Computed values

formula  symmetry  case  theory  result
ordered Mg₀.₅Cd₀.₅HfO₃  R3  -  DFT (LDA)  computed bandgap 3.72 eV
BiSbSe₃  -  2D form, biaxial strain ε_∥ = +1.2%  DFT-r2SCAN  electron effective mass 0.13 m_0